Calculations on the In0.0625Al0.9375As0.6875P0.3125/aluminum arsenide heterojunction, (001) orientation, at the in-plane lattice constant of GaAs with HSE06 + spin-orbit coupling yield a conduction band offset of AlAs with respect to In0.0625Al0.9375As0.6875P0.3125 of 0.077 eV, a valence band offset of In0.0625Al0.9375As0.6875P0.3125 with respect to AlAs of -0.065 eV, a theoretical energy gap of In0.0625Al0.9375As0.6875P0.3125 of 1.959 eV and a theoretical energy gap of AlAs of 1.971 eV.

Calculations on arsenene on MoSi2N4 with r2SCAN+rVV10 with HSE06 band edges (remark: this method failed a lab check: barrier for holes) yield a valence band offset of MoSi2N4 with respect to arsenene of -0.346 eV.

Calculations on a LiZn(111)/BaMg2As2(0001) junction with r2SCAN+rVV10 yield a minimum atom–atom distance between film and substrate of 2.76 Å and an interface dipole Δ of 0.13 eV.

Calculations on a gallium nitride channel with an a-Tb0.8Mg0.2O1.4 dielectric with r2SCAN with hybrid band edges (remark: a learned potential made the glass; this method failed a lab check: barrier for electrons; 4f levels left out) yield a conduction band discontinuity (Tb0.8Mg0.2O1.4 relative to GaN) of 1.151 eV.